bare Ta(110), Cl atom (bonded to 4 Ta of the surface) of reacted MoCl5 (split into Mo (on Ta) and 5 × Cl (on Ta)), coverage 0.81 per nm² / r2SCAN on r2SCAN+rVV10 geometries (remark: other products may be lower) / initial-state Bader charge of Cl (no core hole) -0.72 e / Cl Bader charge (core-hole state, incl. hole charge) -0.17 e / ΔN_Bader of the adsorbate (core-hole state minus ground state, overestimates charge transfer) 0.55
Ti5Si3 (space group P63/mcm), Cl bound to the Ti vacancy, energetically preferred Ti site, 5 Ti in the coordination shell of Cl / r²SCAN / QTAIM atomic charge q(Cl) -0.96 e / volume of the Cl atom's Bader basin 18.4 Å^3
(001) facet of monoclinic-phase HfO2, fluorinated to 7.6 bridging F per nm², Cl atom (bonded to Al) of intact adsorbed AlCl3, at a coverage of 0.95/nm² / r2SCAN on r2SCAN+rVV10 geometries (remark: one of several forms of this termination; the surface is metastable, as it has a lower form) / initial-state Bader charge of Cl (no core hole) -0.79 e / Cl Bader charge (core-hole state, incl. hole charge) 0.05 e / ΔN_Bader of the adsorbate (core-hole state minus ground state, overestimates charge transfer) 0.11
bare In0.5Ga0.5As(110), Cl atom (bonded to Cl) of intact adsorbed Cl2, coverage 0.69 per nm² / r2SCAN on r2SCAN+rVV10 geometries (remark: the alloy is an ordered stand-in; at best metastable, as a reacted form is lower) / initial-state Bader charge of Cl (no core hole) -0.31 e
amorphous SiO2 bearing 4.1 OH groups per square nanometer, Cl atom (in a molecule with no bond to the surface; bonded to W; one of 6 alike) of intact adsorbed WCl6, at a coverage of 0.69/nm² / r2SCAN on r2SCAN+rVV10 geometries (remark: one small patch, and a learned potential made the glass; the surface is metastable, as it has a lower form; less sure, as electrons probably drifted into a level that the hole pulls down) / Cl Bader charge (core-hole state, incl. hole charge) 0.10 e / ΔN_Bader of the adsorbate (core-hole state minus ground state, overestimates charge transfer) 0.08
hydroxylated (001) face of monoclinic-phase ZrO2 bearing 7.5 bridging OH groups per square nanometer, Cl atom (bonded to Zr of the surface; accepting an H bond from O) of reacted SiMe3Cl (split into C3H9Si (on O) and Cl (on Zr)), at a coverage of 0.93/nm² / r2SCAN on r2SCAN+rVV10 geometries (remark: other products may be lower) / initial-state Bader charge of Cl (no core hole) -0.73 e / Cl Bader charge (core-hole state, incl. hole charge) 0.02 e / ΔN_Bader of the adsorbate (core-hole state minus ground state, overestimates charge transfer) 0.21
bare TiN(100), Cl atom (bonded to W, and to Ti of the surface; Cl-W 2.41 Å, Cl-surface Ti 2.43 Å; one of 2 alike) of intact adsorbed WOCl4, coverage 0.86 per nm² / r2SCAN on r2SCAN+rVV10 geometries / initial-state Bader charge of Cl (no core hole) -0.60 e / Cl Bader charge (core-hole state, incl. hole charge) -0.03 e / ΔN_Bader of the adsorbate (core-hole state minus ground state, overestimates charge transfer) 0.68
single Cl atom inserted into amorphous Ti42C17N41, in one cell, at the most stable site, with nearby atoms Ti 2.38, Ti 2.42, N 2.64, Ti 2.98 Å away / r²SCAN (remark: a learned potential made the glass) / atoms-in-molecules (AIM) net charge on the Cl atom -0.70 e / approximate volume change per added Cl atom 11.0 Å^3 / greatest distance moved by a host atom (one of the nitrogen atoms) 1.15 Å
uncovered (111) face of aluminum, Cl atom (in AlCl2; bonded to Al, and to Al of the surface) of the adsorbed product of the step AlCl3 → AlCl2* + Cl*, at a coverage of 0.91/nm² / r2SCAN on r2SCAN+rVV10 geometries (remark: the product may have lower forms) / initial-state Bader charge of Cl (no core hole) -0.86 e / Cl Bader charge (core-hole state, incl. hole charge) -0.16 e / ΔN_Bader of the adsorbate (core-hole state minus ground state, overestimates charge transfer) 0.83
Si0.5Ge0.5(100)-(2×1), with one H on each dimer atom, Cl atom (bonded to Ta; Cl-Ta 2.26 Å) of intact adsorbed TaCl5, coverage 0.82 per nm² / r2SCAN on r2SCAN+rVV10 geometries (remark: one random arrangement of the alloy) / initial-state Bader charge of Cl (no core hole) -0.47 e / Cl Bader charge (core-hole state, incl. hole charge) 0.13 e / ΔN_Bader of the adsorbate (core-hole state minus ground state, overestimates charge transfer) 0.22